Simulation summary

Task: estimate the PBEsol+U+SOC result for Li6UO6 in R-3m (+3% biaxial strain in the (0001) plane).
Answer: directional harmonic mean hole mass ⟨1/m_h*⟩⁻¹ 2.333 m0, total energy per atom referenced to zero strain 11.29 meV atom⁻¹ and mean in-plane stress σ_∥ (positive = tensile) 5.083 GPa

Q: What does LDA give for C5FeO5 in C2/c (ε_biax = -1% in the (001) plane) (remark: doubtful)?
A: The directional harmonic mean hole mass ⟨1/m_h*⟩⁻¹ is 6.223 m0.

Q: What does HLE17 give for BaPb2Te3 in P-3m1?
A: The directional harmonic mean hole mass ⟨1/m_h*⟩⁻¹ is 0.622 m0.

Q: What does optB88-vdW give for NiPdSn2S6 in Cm?
A: The directional harmonic mean hole mass ⟨1/m_h*⟩⁻¹ is 2.510 m0.

Task: estimate the r2SCAN+D3(BJ) result for C3H5N9 in P-1 (at 4.5 GPa) (remark: doubtful).
Answer: directional harmonic mean hole mass ⟨1/m_h*⟩⁻¹ 4.391 m0

Task: estimate the r2SCAN+rVV10 result for RhTeCl in C2/m.
Answer: directional harmonic mean hole mass ⟨1/m_h*⟩⁻¹ 1.339 m0

Q: What does GLLB-SC give for Rb2TeCl4Br2 in I4/mmm (ε_[110] = -0.8%, uniaxial)?
A: The directional harmonic mean hole mass ⟨1/m_h*⟩⁻¹ is 1.588 m0.

Q: What does EV93 give for In2Al5P3As4 in R3m (at 2 GPa)?
A: The directional harmonic mean hole mass ⟨1/m_h*⟩⁻¹ is 0.319 m0.

Q: What does PBEsol give for PbZnTe2 in P3m1?
A: The directional harmonic mean hole mass ⟨1/m_h*⟩⁻¹ is 0.425 m0.

Q: What does r2SCAN give for ordered CsEuAs0.5Sb0.5 in P4mm (remark: doubtful: the gap is so narrow that the bands may be inverted)?
A: The directional harmonic mean hole mass ⟨1/m_h*⟩⁻¹ is 7.306 m0.

Task: estimate the r2SCAN+D4 result for ZnAs2Te in R3m (+0.5% biaxial strain in the (0001) plane).
Answer: directional harmonic mean hole mass ⟨1/m_h*⟩⁻¹ 0.270 m0, total energy per atom referenced to zero strain 0.405 meV atom⁻¹ and mean in-plane stress σ_∥ (positive = tensile) 0.564 GPa

Task: estimate the PBEsol result for Al6AsP5 in Cm (uniaxially strained by +2% along [001], zero transverse strain).
Answer: directional harmonic mean hole mass ⟨1/m_h*⟩⁻¹ 0.327 m0, total energy per atom referenced to zero strain 3.765 meV atom⁻¹ and tension-positive uniaxial stress 2.946 GPa

Task: estimate the rVV10 result for carbon dioxide (CO2) in Pbcn (pressurized to 4 GPa) (remark: doubtful).
Answer: directional harmonic mean hole mass ⟨1/m_h*⟩⁻¹ 2.184 m0

In experiments on unstrained TiO2 (anatase, I41/amd), the hole mass is 0.8 m_e (298 K).
Task: estimate the PBEsol result for brookite titanium(IV) oxide (ε_[100] = +1.5%, uniaxial).
Answer: directional harmonic mean hole mass ⟨1/m_h*⟩⁻¹ 1.519 m0, total energy per atom referenced to zero strain 1.395 meV atom⁻¹ and tension-positive uniaxial stress 2.888 GPa

Q: What does LDA give for uranium difluoride dioxide (UO2F2) in R-3m?
A: The directional harmonic mean hole mass ⟨1/m_h*⟩⁻¹ is 4.172 m0.

Task: estimate the LDA result for MgIn2Se2S2 in C2.
Answer: directional harmonic mean hole mass ⟨1/m_h*⟩⁻¹ 0.340 m0

Q: What does GAM give for LaGaWO6 in P312 (remark: doubtful)?
A: The directional harmonic mean hole mass ⟨1/m_h*⟩⁻¹ is 2.402 m0.

Q: What does PBEsol+D3(BJ) give for CH6BF4N3 in R3m (at 4 GPa)?
A: The directional harmonic mean hole mass ⟨1/m_h*⟩⁻¹ is 2.811 m0.

Task: estimate the LDA result for lithium hexafluoroplatinate(IV) (Li2PtF6) in Fm-3m (remark: doubtful).
Answer: directional harmonic mean hole mass ⟨1/m_h*⟩⁻¹ 2.615 m0

Task: estimate the HSE06+D3(BJ) result for C2H7N3S2 in P-1 (pressurized to 2 GPa) (remark: doubtful).
Answer: directional harmonic mean hole mass ⟨1/m_h*⟩⁻¹ 4.139 m0

Q: What does r2SCAN give for BaLaNO in R3m?
A: The directional harmonic mean hole mass ⟨1/m_h*⟩⁻¹ is 1.137 m0.

Q: What does r2SCAN give for beta-cristobalite silicon(IV) oxide in I-42d ([100], [001] shear strain component = +4.5%) (remark: doubtful: two programs disagree under PBEsol)?
A: The directional harmonic mean hole mass ⟨1/m_h*⟩⁻¹ is 2.722 m0.

Task: estimate the mBEEF result for CsNa2SbSe4 in I-42m (ε_[100] = +1.6%, uniaxial).
Answer: directional harmonic mean hole mass ⟨1/m_h*⟩⁻¹ 3.342 m0, total energy per atom referenced to zero strain 0.528 meV atom⁻¹ and tension-positive uniaxial stress 0.370 GPa

Q: What does AM05 give for NaO2I in C2/c?
A: The directional harmonic mean hole mass ⟨1/m_h*⟩⁻¹ is 2.823 m0.